Computed values

1. Ti2TaNi2Al5 [P4/mbm]: PET-OMat-S (machine-learned potential) (remark: without LO-TO splitting) top optical phonon 447 cm⁻¹
2. cubic MoPd12 [Im-3]: MEAM (force field) (remark: without LO-TO splitting) top optical phonon 271 cm⁻¹
3. tetragonal HfNb2N [P4/nmm]: PBEsol (remark: without LO-TO splitting) top optical phonon 556 cm⁻¹
4. rhombohedral Ca4In3 [R-3]: PBEsol (remark: without LO-TO splitting) top optical phonon 230 cm⁻¹
5. monoclinic Pb4AsI5 [C2/m]: PET-MAD-S 1.6+D3(BJ) (machine-learned potential) (remark: without LO-TO splitting) top optical phonon 147 cm⁻¹
6. tetragonal YScAs [P4/nmm]: PET-MAD-S 1.6 (machine-learned potential) (remark: without LO-TO splitting) top optical phonon 287 cm⁻¹
7. monoclinic Pd2NiF8 [C2/m]: MACE-MPA-0 (machine-learned potential) (remark: not the ground state; without LO-TO splitting) top optical phonon 544 cm⁻¹
8. MnCo3 [P-6m2]: MEAM (force field) (remark: without LO-TO splitting) top optical phonon 265 cm⁻¹
9. Ti2NbCN2 [I4mm]: PBEsol (remark: without LO-TO splitting) top optical phonon 669 cm⁻¹
10. monoclinic Mg5Pd6Sn [P2/m]: SevenNet-0 (machine-learned potential) (remark: doubtful; without LO-TO splitting) top optical phonon 273 cm⁻¹
11. tetragonal In2BSb3 [I-4m2]: PBEsol (remark: without LO-TO splitting) top optical phonon 453 cm⁻¹
12. monoclinic NbPd [C2/m]: PBEsol (remark: without LO-TO splitting) top optical phonon 215 cm⁻¹